Calculated properties

| Formula | Space group | Theory | Superconducting temperature by isotropic Eliashberg theory [K] |
|---|---|---|---|
| La4HgTe3 | Pm-3m | isotropic Eliashberg theory in r²SCAN | 0.0 |